First-principles data

ErZn$_{5}$ [P6/mmm]
functional: DFT-PBE
remark: doubtful
density of states within about 0.2 eV of the Fermi level: 1.205 states/eV per atom

ordered Sn$_{0.5}$Ge$_{0.4}$Si$_{0.1}$ [Cm], +1% strain applied along the [010] axis
functional: DFT-PBEsol
density of states within about 0.2 eV of the Fermi level: 0.074 states/eV per atom
energy relative to the unstrained cell: 0.573 meV/atom
uniaxial stress, positive in tension: 0.726 GPa

NbMoSSe$_{3}$ [P3m1]
functional: PBE+D3(BJ)
density of states within about 0.2 eV of the Fermi level: 0.461 states/eV per atom

Pt$_{5}$PdGe$_{2}$Si [Amm2]
functional: LAK
density of states within about 0.2 eV of the Fermi level: 0.205 states/eV per atom

TaPBr [P-6m2]
functional: DFT (r2SCAN)
remark: doubtful
density of states within about 0.2 eV of the Fermi level: 0.291 states/eV per atom

L11 CuPt [R-3m]
functional: DFT-PBE
remark: doubtful
density of states within about 0.2 eV of the Fermi level: 0.434 states/eV per atom

ZrPtP$_{2}$Cl$_{2}$ [P2/m]
functional: DFT (r2SCAN)
density of states within about 0.2 eV of the Fermi level: 0.246 states/eV per atom

ordered Cd$_{0.5}$Zn$_{0.5}$Te [R-3m], using the PbZnTe$_{2}$ cell parameters
functional: vdW-DF-cx
density of states within about 0.2 eV of the Fermi level: 0.482 states/eV per atom
mean Fermi velocity: 4.675 10⁵ m/s

BiI [P6$_{3}$/mmc]
functional: PBE+D3(BJ)
density of states within about 0.2 eV of the Fermi level: 1.032 states/eV per atom
mean Fermi velocity: 4.738 10⁵ m/s
energy relative to the C2/m (form 1) structure: 770.7 meV/atom

Ta4VN5 [P-6m2], -0.8% biaxial strain in the (0001) plane
functional: DFT-PBEsol
density of states within about 0.2 eV of the Fermi level: 0.063 states/eV per atom
energy relative to the unstrained cell: 3.495 meV/atom
mean in-plane stress, positive in tension: -6.702 GPa

SbGaSeTe$_{2}$ [R3m]
functional: r2SCAN+D4
density of states within about 0.2 eV of the Fermi level: 0.134 states/eV per atom

RuNi$_{2}$Al [Fm-3m], using the MnNi$_{2}$Al cell parameters
functional: WC
density of states within about 0.2 eV of the Fermi level: 1.449 states/eV per atom
mean Fermi velocity: 1.422 10⁵ m/s
spin polarisation near the Fermi level: -39.05 %
largest spin moment on one atom: 0.404 μB

Pt$_{3}$Pd [Cmmm]
functional: DFT (r2SCAN)
density of states within about 0.2 eV of the Fermi level: 1.720 states/eV per atom

Si2GeC [P-4m2]
functional: DFT-PBEsol
density of states within about 0.2 eV of the Fermi level: 0.227 states/eV per atom
mean Fermi velocity: 5.446 10⁵ m/s

trigonal BaSi2 [P-3m1], +3% shear strain between [11-20] and [0001]
functional: WC
density of states within about 0.2 eV of the Fermi level: 0.370 states/eV per atom
energy relative to the unstrained cell: 3.690 meV/atom
shear stress: 1.593 GPa

MnFePtNi [Pmmm], -1.5% isotropic strain within the (010) plane
functional: DFT-PBEsol
remark: not the ground state
density of states within about 0.2 eV of the Fermi level: 1.109 states/eV per atom
spin polarisation near the Fermi level: 25.51 %
largest spin moment on one atom: 2.593 μB
energy relative to the unstrained cell: 5.434 meV/atom
mean in-plane stress, positive in tension: -5.071 GPa

TiMoSi$_{4}$ [F222]
functional: DFT-PBEsol
density of states within about 0.2 eV of the Fermi level: 0.363 states/eV per atom

Ga$_{2}$SeTe$_{2}$ [R-3m]
functional: DFT (LDA)
density of states within about 0.2 eV of the Fermi level: 0.425 states/eV per atom

SiGe [P63/mmc]
functional: DFT-PBE
density of states within about 0.2 eV of the Fermi level: 0.371 states/eV per atom
energy relative to the Pmma structure: 326.9 meV/atom

TaPtAl2 [I4/mmm]
functional: DFT-PBE
density of states within about 0.2 eV of the Fermi level: 0.588 states/eV per atom
mean Fermi velocity: 3.534 10⁵ m/s

Nb$_{2}$Si$_{3}$C$_{3}$Sn$_{2}$ [P3m1]
functional: rVV10
density of states within about 0.2 eV of the Fermi level: 0.674 states/eV per atom

Ta2WMoC4 [Amm2], -1.5% biaxial strain in the (010) plane
functional: r2SCAN+SOC
density of states within about 0.2 eV of the Fermi level: 0.599 states/eV per atom

ordered ReS1.5Se0.5, two-dimensional (2D) nanosheet
functional: PBE+SOC
density of states within about 0.2 eV of the Fermi level: 0.250 states/eV per atom

Ni$_{2}$Si$_{3}$ [P-3m1]
functional: DFT-PBE
density of states within about 0.2 eV of the Fermi level: 0.450 states/eV per atom

PdAuSn$_{2}$ [P-3m1], +0.75% strain applied along the [0001] axis
functional: WC
density of states within about 0.2 eV of the Fermi level: 0.378 states/eV per atom
mean Fermi velocity: 8.922 10⁵ m/s

Si [Pm-3m]
functional: DFT-PBE
density of states within about 0.2 eV of the Fermi level: 0.435 states/eV per atom

MnZnO$_{2}$ [P-6m2]
functional: DFT-PBEsol
remark: not the ground state
density of states within about 0.2 eV of the Fermi level: 0.162 states/eV per atom
mean Fermi velocity: 3.354 10⁵ m/s
spin polarisation near the Fermi level: 79.94 %
largest spin moment on one atom: 4.369 μB

TaTiWMo [Pmmn], [100] axis strained by +3%, remaining dimensions unchanged
functional: DFT-PBE
density of states within about 0.2 eV of the Fermi level: 1.032 states/eV per atom

ZrSnAs2I2 [P2/m, No. 10], +2% biaxial strain in the (100) plane
functional: PBE+D3(BJ)
density of states within about 0.2 eV of the Fermi level: 0.624 states/eV per atom
mean in-plane stress, positive in tension: 0.605 GPa

CuSnAl [Fmmm]
functional: DFT-PBE
density of states within about 0.2 eV of the Fermi level: 0.391 states/eV per atom

LaNiSi [I4$_{1}$md]
functional: DFT-PBE
density of states within about 0.2 eV of the Fermi level: 0.765 states/eV per atom

SrGa$_{2}$Al$_{2}$ [Imm2]
functional: DFT-PBE
density of states within about 0.2 eV of the Fermi level: 0.227 states/eV per atom